Calculated properties

EAM (force field) predicts that hcp silver(11-20) in P6_3/mmc (slab thickness = 5.7 Å) has a surface energy of 1.0 J m⁻². Experimentally, Ag (Fm-3m) has a mean surface energy of 1.086 J/m². GGA-PBEsol gives ordered Sc0.75In0.25N(010) in C2/m (slab thickness = 8.0 Å) an electron affinity χ of 3.4 eV. MACE-MPA-0 (machine-learned potential) predicts that a neutral O interstitial (O_i) in Cu3Au-type Pt3Pb (32-atom supercell, Pb-rich conditions) has a defect formation energy of 0.5 eV. PET-MAD-S 1.6 (machine-learned potential) predicts that a vanadium dopant on a Mo site in W2MoSi6 in C222 (on 1 of 4 sublattice sites) has an energy of substitution of -0.2 eV. HSE06@PBE gives a two-dimensional (2D) nanosheet of Hf2ZrS4Te2 in C2/m (2L) an electron affinity χ of 4.6 eV. GGA-PBE gives Au3CuSn4 in C2/m a lattice parameter along the a axis of 13.31 Å, a b lattice parameter of 4.385 Å, a cell length c of 7.549 Å, a density ρ of 10.33 g cm⁻³, a mean nearest-neighbour distance of 2.763 Å and an angle between the a and c axes of the conventional cell of 124.5 degrees. r²SCAN predicts that the (001) surface of NiAsSe in P213 (5.9 Å film) has a WF of 5.0 eV. r2SCAN+rVV10 predicts that MoSTe in P63mc has a theoretical E_gap of 0.6 eV. WC gives ordered Mg0.25Zn0.375Cd0.375O in Pm a volume per atom of 13 Å³/atom. GGA-PBEsol predicts that TiCrSb2(10-10) in P-3m1 (slab thickness = 3.5 Å) (remark: doubtful) has a surface energy of 1.2 J m⁻². LDA gives NiMg(110) in Pm-3m (slab thickness = 8.5 Å) a density of states within about 0.2 eV of the Fermi energy of 0.498 states/eV per atom. r²SCAN gives ordered Ga0.5Al0.5As0.5Sb0.5 in Pmm2 a lattice parameter along the a axis of 4.183 Å, a b lattice parameter of 4.187 Å and a cell length c of 5.924 Å. LAK predicts that the (100) surface of Th2S3-type Ti2O3 in Pnma (7.9 Å film) has a WF of 4.4 eV. When Ti2O3 (R-3c) is measured, the work function is 3.9 eV (single crystal, (10-12) face, UHV cleaved). PBE+D3 gives CdBiO2Br in P2_1/m an enthalpy of formation of -1.2 eV per atom. HSE gives a neutral Hf-on-Zr antisite in HfZr2TiO8 in C222 (36-atom cell) a theoretical largest gap near EF of 4.629 eV and a theoretical energy gap between occupied and unoccupied states of 4.629 eV. r²SCAN gives ordered CuIn0.5Al0.5O2 in Pnnm a theoretical largest gap near EF of 1.289 eV and a theoretical energy gap between occupied and unoccupied states of 1.289 eV.